| Compound | Space group | System | Method | Result |
|---|---|---|---|---|
| Hg3ZnS4 | Cm | (010)-oriented surface, t_film = 6.1 Å | PBEsol | E_vac − E_CBM 4.51 eV |
| LaPt2Au2 | Immm | - | r2SCAN | bulk modulus 130 GPa |
| γ-MoC | - | - | PBEsol+DMFT | largest long-lived d-shell local moment in the paramagnetic state 0.014 μ_B; largest instantaneous d-shell magnetic moment 1.709 μ_B |
| BeAg2I4 | I-42m | (101)-oriented surface, t_film = 5.6 Å | LDA | calculated band gap 2.79 eV |
| CaGa4 | I4/mmm | - | PBEsol | DOS near E_F (about ±0.4 eV) 0.253 states/eV per atom |
| In2GaAsSb2 | I-4m2 | Al dopant on an In site, 1 in every 10 substituted | r2SCAN0 | calculated largest energy gap near the Fermi level 1.106 eV; calculated energy gap between occupied and unoccupied states 1.106 eV |
| hexagonal V5Si3 | - | As dopant on a Si site, 1 in every 12 substituted | r2SCAN+rVV10 | DOS near E_F (about ±0.4 eV) 0.715 states/eV per atom; electron spin polarization in an energy window around E_F 7.75 %; net spin magnetic moment per cell 7.727 μ_B; largest local magnetic moment (spin contribution) 0.882 μ_B |
| PbSi2Ge2O9 | Ama2 | - | r2SCAN | average volume per atom 12.9 Å3/atom |